formula & system & functional & remark & molecular adsorption energy, E(surface + molecule) − E(surface) − E(molecule) [eV] \\
\hline
methylated amorphous SiO2 (a model of SiOCH), with 2.8 Si-CH3 and 1.4 OH per nm² & (cyclopentadienyl)tris(dimethylamido)hafnium adsorbed, 1.45 nm² cell & optB88-vdW//r2SCAN+rVV10 & not checked against measurements; one patch of a glass that a learned potential made; the slab may have a lower form & -1.20 \\
bare Cu(111) surface & tricarbonyl(trimethylenemethane)ruthenium adsorbed on a full inhibitor layer of ethanethiol (bound by EtSH → C2H5S* + ½ H2; 6.1 per nm²), 1.48 nm² cell & rev-vdW-DF2//r2SCAN+rVV10 & not checked against measurements & -0.26 \\
bare Mo(110) surface & Mo(C6H6)2 adsorbed on a full inhibitor layer of butanethiol (bound by BuSH → C4H9S* + ½ H2; 5.9 per nm²), less one molecule per cell,, 1.54 nm² cell & r2SCAN+rVV10 & not checked against measurements; a structure isn't fully relaxed & -0.54 \\
amorphous Al2O3 with 7.2 OH per nm² & tetrakis(dimethylamido)molybdenum adsorbed, 1.11 nm² cell & HSE06-D3(BJ)//r2SCAN+rVV10 & not checked against measurements; a lower, reacted state exists; a structure isn't fully relaxed; one patch of a glass that a learned potential made; the slab has a lower form & -1.42 \\
Cu2O(100) with 5.6 bridging OH per nm² (a model of copper's native oxide) & 3-hexyne adsorbed, 1.43 nm² cell & HSE06-D3(BJ)//r2SCAN+rVV10 & not checked against measurements & -0.84 \\
bare W(110) surface & (cyclopentadienyl)tris(dimethylamido)hafnium adsorbed on a full inhibitor layer of trimethoxy(phenyl)silane (bound by SiPh(OMe)3 → SiC9H13O3* + ½ H2; 1.3 per nm²), less one molecule per cell,, 1.48 nm² cell & optB88-vdW//r2SCAN+rVV10 & not checked against measurements & -1.58 \\
amorphous HfO$_{2}$ with 6.7 OH per 100 Å² of surface & tetrakis(dimethylamido)hafnium adsorbed on a full inhibitor layer of ethanethiol (bound by EtSH + OH* → C2H5S* + H2O; 3.3 per nm²), 1.19 nm² cell & rev-vdW-DF2//r2SCAN+rVV10 & not checked against measurements; one patch of a glass that a learned potential made & -0.68 \\
bare Ru(0001) & MoO2Cl2 adsorbed on a full inhibitor layer of butanal (bound by butanal → C4H7O* + ½ H2; 3.8 per nm²), less one molecule per cell,, 1.57 nm² cell & rev-vdW-DF2//r2SCAN+rVV10 & not checked against measurements & -2.73 \\
amorphous Si$_{3}$N$_{4}$ surface with 4.3 NH$_{2}$ nm⁻² and 4.3 NH nm⁻² & Mo(CO)6 adsorbed on a full inhibitor layer of acetic acid (bound by AcOH + NH2* → C2H3O2* + NH3; 4.3 per nm²), 1.16 nm² cell & r2SCAN+rVV10 & not checked against measurements; one patch of a glass that a learned potential made; the slab has a lower form & -0.62 \\
clean TiN(100) surface & WF6 adsorbed on a full inhibitor layer of acetylacetone (enol) (bound by Hacac → C5H7O2* + ½ H2; 3.4 per nm²), 1.78 nm² cell & optB88-vdW//r2SCAN+rVV10 & not checked against measurements; its electronic state is in doubt; the adsorbed precursor is ionized, so this holds only at about one per cell & -1.24 \\
bare Pt(111) & H2 adsorbed on a full inhibitor layer of (dimethylamino)trimethylsilane (bound by SiMe3(NMe2) → SiC5H14N* + ½ H2; 1.8 per nm²), 1.67 nm² cell & rev-vdW-DF2//r2SCAN+rVV10 & r2SCAN+rVV10 missed its lab check on layers' densities and losses & -0.04 \\
bare Co(0001) surface & ethanol adsorbed, 0.84 nm² cell & r2SCAN+rVV10 & - & -0.78 \\
amorphous Ta$_{2}$O$_{5}$ with 4.7 OH per 100 Å² of surface & H2O adsorbed on a full inhibitor layer of (dimethylamino)trimethylsilane (bound by SiMe3(NMe2) + H* → SiC3H9* + C2H7N; 3.9 per nm²), 1.27 nm² cell & rev-vdW-DF2//r2SCAN+rVV10 & r2SCAN+rVV10 missed its lab check on layers' densities and losses; one patch of a glass that a learned potential made; the slab has a lower form & -0.66 \\